First-principles data

HfO2 (Pca21), (100) surface, 10.4 Å film
functional: DFT-PBE
E$_{vac}$ − E$_{CBM}$: 2.94 eV
expt.: HfO2 (phase not stated): electron affinity 2.7 eV

SiGe (Pmma), (001) surface, 11.0 Å film, hydrogen-capped
functional: HSE06@PBE
E$_{vac}$ − E$_{CBM}$: 3.36 eV

HfGeTe$_{4}$(110) surface (Cmc2$_{1}$, no. 36), 3.8 Å thick layer
functional: HSE06@PBE
E$_{vac}$ − E$_{CBM}$: 3.43 eV

Cd2SeTe (R3m), (11-20) surface, 4.5 Å film
functional: DFT-PBEsol
E$_{vac}$ − E$_{CBM}$: 3.62 eV